First-principles data

alpha-alumina, C at an interstitial site, net spin 1 μB at charge +1 and 0 μB at charge 0, in a metastable form at charge +1 by HISS (remark: one charge is never the lowest (negative U); such barriers missed their lab check, and real ones can be far lower) → electron capture barrier Eb (classical, CCD, initial charge state q = +1) 1.98 eV, Eb (Marcus), electron capture, q = +1 2.01 eV, classical hole capture barrier at charge 0 from the configuration coordinate diagram 1.39 eV, non-radiative hole-capture barrier by Marcus theory, starting from charge state 0 1.15 eV